DFT results

an optimally tuned hybrid (PBE-based, with a spin-orbit correction) predicts that SnC₂O₄ in C2/c has a theoretical difference between the minimum direct gap and the fundamental gap with the optimally tuned hybrid functional of 0.05 eV. an optimally tuned hybrid (PBE-based, with a spin-orbit correction) gives SrYScTe₄ in Pnma a theoretical difference between the minimum direct gap and the fundamental gap with the optimally tuned hybrid functional of 0.00 eV. an optimally tuned hybrid (PBE-based, with a spin-orbit correction) gives Ca₅Zr₃F₂₂ in P2₁2₁2 a theoretical difference between the minimum direct gap and the fundamental gap with the optimally tuned hybrid functional of 0.00 eV. an optimally tuned hybrid (PBE-based, with a spin-orbit correction) gives ordered In₀.₅Al₀.₅P in P4̄m2 a theoretical difference between the minimum direct gap and the fundamental gap with the optimally tuned hybrid functional of 0.23 eV. an optimally tuned hybrid (PBE-based, with a spin-orbit correction) predicts that AgAuO₂ in P2₁/c has a theoretical difference between the minimum direct gap and the fundamental gap with the optimally tuned hybrid functional of 0.27 eV. an optimally tuned hybrid (PBE-based, with a spin-orbit correction) gives Ca2Hf7O16 in R-3 a theoretical difference between the minimum direct gap and the fundamental gap with the optimally tuned hybrid functional of 0.03 eV. an optimally tuned hybrid (PBE-based, with a spin-orbit correction) gives Ag₂HgSiSe₄ in I4̄ a theoretical difference between the minimum direct gap and the fundamental gap with the optimally tuned hybrid functional of 0.00 eV. an optimally tuned hybrid (PBE-based, with a spin-orbit correction) predicts that BeSnP₂ in I4̄2d has a theoretical difference between the minimum direct gap and the fundamental gap with the optimally tuned hybrid functional of 0.13 eV. an optimally tuned hybrid (PBE-based, with a spin-orbit correction) predicts that AgMg₂InSe₄ in Cm has a theoretical difference between the minimum direct gap and the fundamental gap with the optimally tuned hybrid functional of 0.00 eV. an optimally tuned hybrid (PBE-based, with a spin-orbit correction) predicts that stannite CuZn₂InSe₄ has a theoretical difference between the minimum direct gap and the fundamental gap with the optimally tuned hybrid functional of 0.00 eV. an optimally tuned hybrid (PBE-based, with a spin-orbit correction) gives TiW₂O₈ in C2/c a theoretical difference between the minimum direct gap and the fundamental gap with the optimally tuned hybrid functional of 0.13 eV. an optimally tuned hybrid (PBE-based, with a spin-orbit correction) predicts that BaPbSi₂O₆ in P2₁ has a theoretical difference between the minimum direct gap and the fundamental gap with the optimally tuned hybrid functional of 0.08 eV. an optimally tuned hybrid (PBE-based) gives SrNdGaO₄ in I4mm (remark: 4f levels left out) a theoretical difference between the minimum direct gap and the fundamental gap with the optimally tuned hybrid functional of 0.29 eV, a tuned fraction of short-range exact exchange of 25.1 % and a Wannier function spread (tuning orbital) of 1.31 Å². an optimally tuned hybrid (PBE-based) gives pyrochlore Nd₂Zr₂O₇ (remark: 4f levels left out) a theoretical difference between the minimum direct gap and the fundamental gap with the optimally tuned hybrid functional of 0.04 eV, a tuned fraction of short-range exact exchange of 25.5 % and a Wannier function spread (tuning orbital) of 1.28 Å². an optimally tuned hybrid (PBE-based, with a spin-orbit correction) gives Ag2InGaSe4 in I-4 a theoretical difference between the minimum direct gap and the fundamental gap with the optimally tuned hybrid functional of 0.00 eV. an optimally tuned hybrid (PBE-based, with a spin-orbit correction) predicts that Li₂CuSb in F4̄3m has a theoretical difference between the minimum direct gap and the fundamental gap with the optimally tuned hybrid functional of 0.83 eV.